Calculated properties

Co3NiPt4Se16 (P1) / r2SCAN+rVV10 / average nearest-neighbor distance around Ni (CN = 6): 2.407 Å
Mg4NiPtS8 (C2/m) / r²SCAN / average nearest-neighbor distance around Ni (CN = 6): 2.349 Å / average nearest-neighbor distance around Pt (CN = 6): 2.406 Å
NiAuSn8Sb10 (Cmmm) / r²SCAN / average nearest-neighbor distance around Ni (CN = 6): 2.859 Å
NiPdF10 (P-1) / rev-vdW-DF2 / average nearest-neighbor distance around Ni (CN = 6): 1.849 Å